Simulation summary

According to DFT (r2SCAN), ordered Ta0.5Nb0.5W2 (F-43m, cubic) (remark: doubtful: it includes the strain energy of another functional's geometry) has a heat of formation of 0.08 eV atom⁻¹.